Simulation summary

According to SCAN+rVV10, ordered Pb₄MgTe₀.₅S₂.₅Se₂ (space group Amm2) (remark: doubtful: it includes the strain energy of another functional's geometry) has an energy of mixing from Pb4MgS3Se2 and Pb4MgTe3Se2 in the I4mm structure of 23.46 meV/atom.